Calculated properties

Na2ZnSiS2Se2 [Fmm2] (biaxial ε_∥ = +1.2%, (010) plane) was studied in r²SCAN, where its distance from silicon to the furthest atom in its first coordination sphere equals 2.282 angstrom and its out-of-plane strain ε_⊥ for the (010) orientation equals -0.576 %.
Zr2PdAs3 [P-4m2] was studied in PET-MAD-S 1.6 (machine-learned potential), where its lowest zone-center optical phonon frequency (negative if imaginary) equals 59.03 1/cm.